DFT results

Within HSE, Nb on Hf's site next to Sc on Hf's site in monoclinic HfO2 (P21/c) (charge -1, spin 1/2, about C1 symmetry, nucleus: Hf with 7 O at 2.05 to 2.25 Å, 3.4 Å from the atom with the most spin) (remark: hardly checked against measurements for such a metal; the isotropic part lacks core polarization) is found to have a smallest-magnitude principal value of the ¹⁷⁷Hf hyperfine tensor of 4.76 MHz, an intermediate-magnitude principal value of the ¹⁷⁷Hf hyperfine tensor of 5.49 MHz and a principal component of A(¹⁷⁷Hf) with the largest absolute value of 6.69 MHz.